Simulation summary

HISS run on Zr3Pt4Sb4 (I-42m) finished: calculated band gap by HISS = 1.58 eV, calculated excess of the least direct gap over the band gap by HISS = 0.42 eV
HISS run on Cs2SrSn4 (P21/m) finished: calculated band gap by HISS = 1.26 eV, calculated excess of the least direct gap over the band gap by HISS = 0.22 eV
HISS run on TiAuGa (F-43m) finished: calculated band gap by HISS = 0.99 eV, calculated excess of the least direct gap over the band gap by HISS = 0.58 eV
HISS run on RbInSn2Se6 (P1) finished: calculated band gap by HISS = 2.55 eV, calculated excess of the least direct gap over the band gap by HISS = 0.00 eV
HISS run on α-Li2O finished: calculated band gap by HISS = 7.54 eV, calculated excess of the least direct gap over the band gap by HISS = 0.68 eV [measured: band gap = 8.0 eV (single crystal)]
HISS run on Li2EuSiO4 (I-42m) finished: calculated band gap by HISS = 4.00 eV, calculated excess of the least direct gap over the band gap by HISS = 0.06 eV